Calculated properties

| formula | functional | distance to the nearest Ta atom (at its lowest site) [Å] | height above the clean surface's outermost atom (at its lowest site) [Å] | Bader charge (at its lowest site) [e] | magnitude of its Hirshfeld spin moment (at its lowest site) [μB] |
|---|---|---|---|---|---|
| a single C adatom on Ta(100) | r2SCAN+rVV10 | 2.20 | 0.61 | -1.85 | 0.00 |